r2SCAN+rVV10 predicts that a slab model of the tetragonal Hf0.5Zr0.5O2 (101) surface (P42/nmc, free-standing, 6 cation layers) (indexed on a 3.6 × 3.6 × 5.2 Å cell, Hf and Zr in alternate planes, with 2 H2O taken up on each face, doped with 2 Y for Hf and 1 O vacancy per 45 Å² cell, dopants in the second cation layer at the face with the higher vacuum level before doping) (remark: not checked against measurements) has an average effective coordination number (ECN) of yttrium atoms of 7.5, a mean distance from Y to its bonded neighbours of 2.336 angstrom, an average q_Bader(Y) of 2.26 e, a min. Y–Y pair distance of 3.56 angstrom, a shortest Y–V_O distance of 4.01 angstrom and a mean bond-vector change far from the dopant atoms of 0.06 angstrom. r2SCAN on rescaled PBEsol geometries gives an unsupported Ø 1.27 nm nanowire with [110] axial orientation, made of Co (cobalt) (Fm-3m, #225) (30-atom repeat unit) (remark: this method missed its lab check on elements' work functions) a work function of 4.55 eV. LAK on r2SCAN geometries gives InP (F-43m) at 6.25% Sb occupancy of the P site (1.2×10²¹ Sb atoms per cm³) (periodically repeated neutral impurity, at the pure host's r2SCAN+rVV10 lattice constants, SOC not included) (remark: the same calculation in HSE06 missed its lab check) a calculated dopant-induced band-gap change ΔE_g between host-derived band edges of -0.082 eV. r2SCAN with semicore states predicts that an In atom (bonded to 6 O at 2.07 to 2.29 Å) in amorphous ternary oxide containing indium and gallium in a mole ratio of 2 to 1 (quenched, defect-free, sample ID 5) (remark: such values missed their lab check, which had only other elements; a learned potential made the glass) has a ¹¹⁵In nuclear quadrupole coupling constant (C_Q) of -190 MHz. rev-vdW-DF2 gives the transfer of the cyclopentadienyl ring from adsorbed CpAl(N(CH3)2)2 to the Al/Ru-terminated RuAl(110) surface to leave adsorbed Al(N(CH3)2)2 (remark: this method missed its lab check; an adsorbate's ring lies on the surface, and has nearly left its metal) a forward barrier E_a,fwd, referenced to the adsorbed reactant of 0.77 eV. DD-RSH-CAM predicts that In_Sn in tetragonal rutile tin dioxide (remark: the carriers may be the host's own; a charge may not be stable; the host's gap may be too wide; this method missed its lab check) has a charge-state transition level (+/0) referenced to the VBM of 1.48 eV and a charge-state transition level (+/0) under the CBM of 2.66 eV. rev-vdW-DF2//r2SCAN+rVV10 predicts that the etch step F2(g) → F (on a further Ge and a further Si) + F (on the site's neighbour Si), with the surface's Ge-Si parted (the first reaction of F2 near the Ge-Si dimer bond of (*Ge)(*Si)(*SiF)GeF) on Si0.5Ge0.5(100)-(2×1), with one F on each dimer atom (at a site with one Ge that starts bonded to F at 1.75, Si at 2.40, Si at 2.47 and Ge at 2.44 Å, 1.22 nm² cell) (remark: r2SCAN+rVV10 missed its lab check on barriers; another bond may react more easily; one random arrangement of the alloy; the saddle may be that of another motion) has an E_a (from the adsorbed state) of 0.04 eV, a relative TS energy (separated reactants = 0) of -0.11 eV, an E_a,rev of 6.29 eV and a largest energy rise from any state to a later one on the reaction profile (overall barrier) of 0.04 eV. r2SCAN ΔSCF on r2SCAN+rVV10 geometries predicts that a surface O atom (bonded to 3 La, and to Hf of the adsorbate; 0.5 Å above the adsorbate-free surface's top heavy atom) beside intact adsorbed HfCp(NMe2)3 on hexagonal La2O3 with a bare (0001) surface (coverage = 0.83/nm2) (remark: its lab check passed, but had no case like this; the substrate's O line converged slowly; a little less sure, as it converged slowly) has a XPS chemical shift of O 1s from the substrate component of 0.72 eV and a ΔBE_final(O 1s) vs. substrate peak of 0.16 eV. r2SCAN molecular dynamics gives the recoil ejection of W from the surface of clean W(110) surface after addition of 1.2 H/nm² (outward kick perpendicular to the surface on the W atom (10 W-W plus 1 W-H surface bonds, 1.10 Å below the top atom), 0.85 nm² supercell at 0 K, one trajectory after 11.1 eV recoil) a ΔE_pot at 16.19 fs of 1.19 eV, a ΔE_pot at 31.59 fs of 2.70 eV, a ΔE_pot at 49.19 fs of 4.31 eV, a ΔE_pot at 71.19 fs of 6.21 eV, a ΔE_pot at 95.39 fs of 7.68 eV and a ΔE_pot at 125.19 fs of 8.88 eV. r²SCAN predicts that In (indium) (I4/mmm, #139) (bct, sheared along [100] on (011), all other stress components zero) (remark: in r2SCAN the structure is unstable, or nearly so, even before it's strained) has an In–In distance for the most elongated In–In neighbor pair under 0% shear strain of 3.401 angstrom, an In–In distance for the most elongated In–In neighbor pair under 1.4% shear strain of 3.422 angstrom, an In–In distance for the most elongated In–In neighbor pair under 3.5% shear strain of 3.460 angstrom, an In–In distance for the most elongated In–In neighbor pair under 5.2% shear strain of 3.506 angstrom, an In–In distance for the most elongated In–In neighbor pair under 6.1% shear strain of 3.531 angstrom and an In–In distance for the most elongated In–In neighbor pair under 7% shear strain of 3.555 angstrom. HSE06 on r2SCAN geometries gives an O atom (bonded to 1 In and 2 Ga; 3.97 Å from the defect) at interstitial H (charge -1; as a hydroxyl; nearest metals Ga at 2.6 Å, Ga at 2.7 Å, Ga at 2.8 Å, Ga at 2.9 Å and Ga at 3.0 Å) in amorphous In-Ga oxide (In:Ga = 1:5) (remark: such values missed their lab check; a learned potential made the glass; metals trap two of the electrons, and in HSE06 such forms are almost never as stable as charge +1; includes a lasting rearrangement of the glass) a ¹⁷O QCC (C_Q) of 6.54 MHz. LAK on r2SCAN geometries predicts that a Zn atom (bonded to 4 O; 3.25 Å from the defect) at an O vacancy holding one H (charge -1; as H on metal; the missing O was bonded to 4 Zn; nearest metals Zn at 1.9 Å, Zn at 2.0 Å, Zn at 2.1 Å, Zn at 2.2 Å and Zn at 3.4 Å) in amorphous ternary oxide containing gallium and zinc in a mole ratio of 1 to 5 (remark: such values missed their lab check; a learned potential made the glass; it may ionize in a larger cell; metals trap two of the electrons, and in HSE06 such forms are almost never as stable as charge +1) has a ⁶⁷Zn NMR quadrupolar coupling parameter C_Q of 16.6 MHz. r2SCAN ΔSCF on r2SCAN+rVV10 geometries predicts that a Ta atom (in C6H18N3Ta; bonded to 3 N, and to 2 O of the surface) of the adsorbed product of the step O-H* + O-Ta(NMe2)4* → (O)2Ta(NMe2)3* + HNMe2 (earlier: Ta(NMe2)5 binds at O-H and loses NMe2 as HNMe2) on amorphous Ta2O5 with 4.7 OH per nm² (coverage 0.79 per nm²) (remark: its lab check passed, but had no case like this; one small patch, and a learned potential made the glass; the surface is metastable, as it has a lower form; its calibration, in a metal, may not carry over; the product may have lower forms; less sure for a transition metal in a compound) has a Ta 4f7/2 binding energy (referenced to the vacuum level of the adsorbate-free surface, calibrated to one measured line) of 30.28 eV. PBEsol on r2SCAN geometries gives vacancy-mediated migration of Na in ScAl (Pm-3m, #221) (Al-site species + V_Al pair, chemical-potential range cut off by elemental precipitation or spontaneous vacancies, stability against other compounds not imposed) (remark: the same calculation in r2SCAN missed its lab check; the whole cell distorts, so it may depend on the cell's size; an upper bound; diffusion in real samples may be far faster) a Q with thermal equilibrium vacancies (Sc-rich limit) of 3.32 eV and a Q with thermal equilibrium vacancies (Al-rich limit) of 4.25 eV. ωB97X-D3(BJ) gives the homogeneous gas-phase protolytic reaction between HfCl3F and HCl producing HfCl4 and HF a molar activation entropy from infinitely separated reactants along the singlet reaction path at 1 bar and 298 K of -142.3 J/(mol K) and a ΔZPE‡ (singlet, relative to separated reactants) of 0.9 kJ mol⁻¹. rev-vdW-DF2 gives CH2CH2I adsorbed on Mo(110) precovered with 1.1 PhMe per nm² (1.75 nm² cell) (remark: an adsorbed state may be short-lived) a net charge of the adsorbed species by Bader analysis of -0.66 e, a work function shift upon adsorption of 0.08 eV and an ω_max of the adsorbate (harmonic) of 3035 1/cm.